sulfur substitution for phosphorus at the TiN(001)/InP(001) interface, 1.43×10¹⁴ atoms/cm² by hybrid DFT (HSE06) (remark: the reference site may not be converged; an idealized interface; the same calculation in r2SCAN failed its lab check on Si and Ge) → interfacial segregation energy relative to bulk InP -1.44 eV